Formula & Symmetry & Theory & Result \\
\hline
Pd4CuGaAs & P4/mmm & r²SCAN & closest Pd–As contact distance 2.54 Å; closest Pd–Cu contact distance 2.65 Å; closest Pd–Ga contact distance 2.65 Å \\
GaIrO$_4$ & P2$_1$/c & r²SCAN & ratio of bulk to shear moduli (K/G) 2.17; compressional wave velocity 6.61 km s⁻¹; v$_t$ 3.53 km s⁻¹; mean sound velocity v$_m$ 3.95 km s⁻¹; Debye temperature θ$_D$ 539 K; minimum lattice thermal conductivity 1.6 W m-1 K-1 \\
BiNiPuO$_6$ & P$\bar{3}$1c & r2SCAN+U & convex hull distance ΔE$_{hull}$ 114 meV atom⁻¹; mass density 8.27 g/cm3 \\
CmBr$_4$ & P$\bar{1}$ & r2SCAN+rVV10 shifted to the HSE06 gap & static refractive index n(0) 2.16; electronic dielectric constant 4.66; index of refraction at 589 nm 2.32; birefringence in the long-wavelength limit 0.626; Δn at 589 nm 0.905; photon energy at which the direct absorption coefficient reaches 1 μm⁻¹ 3.18 eV \\